cubic IrRhZnAl [P-43m, No. 215]
functional: DFT (LDA)
density of states within about 0.4 eV of the Fermi level: 0.323 states/eV per atom